First-principles data

## CH₂CCHCCH* → CH₂CCHCC* + H* on Al/Ni-terminated NiAl(110)
harmonic transition-state theory on rev-vdW-DF2 results
remark: this method missed its lab check on barriers
base-10 logarithm of the forward reaction rate constant in s⁻¹ at 200 °C: 4.5
base-10 logarithm of the forward reaction rate constant in s⁻¹ at 300 °C: 6.0
base-10 logarithm of the forward reaction rate constant in s⁻¹ at 400 °C: 7.1
log10 of the reverse rate constant in s⁻¹ at 300 °C, per site at unit coverages: 6.6
log10 of the probability of reaction per surface impingement from the gas at 300 °C: 0.0

## amorphous oxide with a metal composition of In:Ga:Zn = 2:1:1, O atom (bonded to 2 In and 1 Zn at 2.01 to 2.14 Å), defect-free, quenched sample 6
DFT-r2SCAN results
remark: such values missed their lab check; a learned potential made the glass
nuclear quadrupole coupling constant C_Q of ¹⁷O: -3.56 MHz
η (EFG): 0.74